Calculated properties

crystal; symmetry; case; method; remark; result
monoclinic Au₄Ag; C2/m; In-on-Au substitution, 1 in 24; BEEF-vdW; -; DOS within ~0.4 eV of EF 0.277 states/eV per atom
trigonal Ba₃Fe₂PbO₉; P3̄m1; neutral missing O atom (next to 2 Fe), 30-atom cell; PBEsol; -; "DOS within ~0.4 eV of EF 0.293 states/eV per atom; spin polarisation in the vicinity of the Fermi level -22.78 %; net spin magnetization integrated over the cell 13.77 μB; maximum spin magnetic moment on a single atom 2.663 μB"
orthorhombic Mg₂InBi; Pmmn; (100)-oriented surface, 13.3 Å film; rev-vdW-DF2; doubtful: it includes the strain energy of another functional's geometry; γ_surf 0.43 J/m^2
tetragonal Ag₂CuSiS₄; I4̄; Al-on-Si substitution, 1 in 4; r²SCAN+SOC; -; DOS within ~0.4 eV of EF 0.590 states/eV per atom
hexagonal Nb₄InC₂Bi; P6̄m2; (112̄0)-oriented surface, 6.5 Å film; HSE06; -; DOS within ~0.2 eV of EF 0.475 states/eV per atom
Ca3YZr2N6; C2/m; (010) surface, 15.1 Å film; r2SCAN; -; DOS within ~0.2 eV of EF 0.460 states/eV per atom
tetragonal Zr₂CuTe₄; I4₁/amd; -; r2SCAN; -; DOS within ~0.4 eV of EF 0.466 states/eV per atom
trigonal Hf₆VBi₂; P31m; P-on-Bi substitution, 1 in 6; HSE06; -; ΔE_sub -1.69 eV
tetragonal TiCoPtAl; I4̄m2; neutral missing Pt atom, 32-atom cell; HSE06; -; DOS within ~0.4 eV of EF 0.254 states/eV per atom
rhombohedral Hf₂TiTe₆; R3̄; 2D sheet, 1 layer; r²SCAN+D3(BJ); -; "average nearest-neighbour interatomic distance 2.819 Å; separation of the outermost nuclei along the surface normal 3.461 Å; lattice parameter along the a axis 6.788 Å"
rhombohedral Ge₂SeTe; R3m; (112̄0)-oriented surface, 4.1 Å film; LDA; -; ionization potential 5.05 eV
triclinic Si₅Ge₇N₁₆; P1; neutral missing N atom (site 14 of 16), 28-atom cell; r2SCAN; doubtful; "net spin magnetization integrated over the cell 0.500 μB; maximum spin magnetic moment on a single atom 0.131 μB"
fergusonite lutetium orthoniobate; -; (010)-oriented surface, 16.2 Å film; r2SCAN; -; ionization potential 7.49 eV
Cs2AgFeCl6; Fm-3m; (110) surface, 10.7 Å film; HSE06; not the ground state; ionization potential 7.06 eV
tetragonal CmCdO₂; P4/mmm; -; r2SCAN; doubtful: the cell and its end members may not have kept one structure; CmO–CdO mixing enthalpy (both reference phases in space group Fm3̄m) -39.19 meV/atom
tetragonal AgCu₂GaS₄; I4̄2m; Sn-on-Ga substitution, 1 in 4; PBEsol+DMFT; -; "long-time d-shell moment in the paramagnet (maximum over sites) 0.027 μB; maximum instantaneous local moment of a d shell 0.437 μB"
HfCo3Al2; P-3m1; -; LDA; -; "DOS within ~0.4 eV of EF 0.645 states/eV per atom; spin polarisation in the vicinity of the Fermi level 8.40 %; maximum spin magnetic moment on a single atom 0.216 μB"
tetragonal HfZrCN; I4̄m2; neutral Hf on the Zr site (next to 4 C and 2 N), 32-atom cell, from the pure elements; r2SCAN; -; ΔEf -0.10 eV
Zn3SbI3; Pm; As substituting for Sb, 1 in 4; HSE06; doubtful: it includes the strain energy of another functional's geometry; ΔE_sub -0.45 eV
Sc8As3SeS4; R-3m; P substituting for As, 1 in 6; HSE06; -; DOS within ~0.4 eV of EF 0.330 states/eV per atom
monoclinic K₂Fe₂AlGaH₁₂; C2; -; SevenNet-l3i5+D3(BJ) (machine-learned potential); doubtful: it relaxed to a cell whose proportions differ from the given one's by over 8%; bulk modulus K 39 GPa
MgLaY; I4mm; Cd substituting for Mg, 1 in 9; r²SCAN+SOC; doubtful: it includes the strain energy of another functional's geometry; ΔE_sub -0.51 eV
rhombohedral In₇Te₁₀; R32; Ge-on-In substitution (site 3 of 3), 1 in 14; r2SCAN; doubtful; calculated max. energy gap near EF 0.418 eV
tetragonal Cs₂TeCl₄Br₂; I4/mmm; -; HSE06; -; calculated lowest direct bandgap 3.372 eV
Sr2CeIrO6; P21/c; (010) surface, 8.8 Å film; MACE-MPA-0 (machine-learned potential); -; γ_surf 1.01 J/m^2
tetragonal KNa₂CrO₄; I4̄2m; (100)-oriented surface, 5.7 Å film; HISS; -; maximum spin magnetic moment on a single atom 0.853 μB
tetragonal Ca₂Ir₂GeSi; P4mm; -; r²SCAN+SOC; -; DOS within ~0.4 eV of EF 0.457 states/eV per atom
monoclinic HfH₂S₂; C2/m; -; rVV10; -; cell volume per atom 18.9 Å³/atom
orthorhombic CsY₂F₇; Cmmm; neutral missing F atom (site 1 of 3), 40-atom cell; LDA; -; "net spin magnetization integrated over the cell 1 μB; maximum spin magnetic moment on a single atom 0.532 μB"
trigonal Cd₅HgSe₃Te₃; P3m1; neutral missing Te atom (site 3 of 3), 36-atom cell, from the pure elements; r2SCAN; doubtful: two programs disagree under PBEsol; ΔEf 2.81 eV
triclinic BaCrP₂O₇; P1̄; neutral missing O atom (site 6 of 7), 44-atom cell; PBEsol+DMFT; -; "long-time d-shell moment in the paramagnet (maximum over sites) 3.969 μB; maximum instantaneous local moment of a d shell 4.019 μB"
Sm2MnNiO6; P21/c; -; PBEsol; -; maximum spin magnetic moment on a single atom 5.020 μB